First-principles data

| formula | symmetry | case | method | remark | result |
|---|---|---|---|---|---|
| CdAg2SiS4 | Pmn21 | - | r2SCAN+rVV10 | - | flatness of the equilibrium shape 1.39; mean surface energy of the equilibrium shape 0.487 J/m² |
| Tm3As2S | Immm | - | r²SCAN | 4f moments left out | net moment 0.0 μB per atom |
| Al3Ca3N5 | P-1 | - | G0W0@r2SCAN | - | calculated band gap by G0W0 4.30 eV |
| WNb2MnLi4O12 | P1 | - | r²SCAN | - | largest atomic moment 2.48 μB; magnetisation 0.00 T; lead of parallel spins over the best other order -6 meV per magnetic atom |
| LaAuBi2 | P4/nmm | (112) surface | r2SCAN+rVV10 | - | work function 4.0 eV |
| PbCd7Be8O16 | I-4 | - | r2SCANh | - | net moment 0.0 μB per atom |
| MgCu6S6 | R-3m | - | r²SCAN | - | shear modulus 26 GPa; Young's modulus 70 GPa |
| La3Ir2 | R-3 | (0001) surface | PBEsol | - | surface energy 0.9 J/m² |
| (110)-oriented Al2ZrSi surface | I-4m2 | - | r²SCAN | - | surface energy 1.5 J/m² |
| In31HfSb32 | P-43m | - | r2SCAN+rVV10 | the magnetic order is undecided | largest atomic moment 0.35 μB; magnetisation 0.00 T; size of the spin polarisation at Fermi level 79 %; lead of parallel spins over the best other order 0.0 meV per magnetic atom |
| Mn5Ge | Amm2 | - | r²SCAN | - | volume 15 Å³ per atom |
| α-GaN | - | Pt substitutional on Ga | r2SCAN, against HSE06's band edges | - | defect's donor level, below the conduction-band bottom 2.05 eV; defect's acceptor level, above the valence-band top 2.71 eV; defect's deepest level, from the nearer band edge 1.15 eV |
| CuSc4S2 | R-3m | - | r²SCAN | - | volume 19 Å³ per atom |
| wurtzstannite SnZnCu2S4 | - | - | a search for surface states (r2SCAN) | - | calculated reach of empty surface states into the gap 0.00 eV; calculated reach of filled surface states into the gap 0.01 eV; calculated part of the gap that surface states fill 0.01 eV |
| TiIn7Cd8Cs8F48 | P-1 | - | r²SCAN | the magnetic order is undecided | largest atomic moment 0.70 μB; magnetisation 0.01 T; lead of parallel spins over the best other order 0.0 meV per magnetic atom |
| AlHf24Ge15 | Imm2 | - | r²SCAN | - | shear modulus 90 GPa; Young's modulus 222 GPa |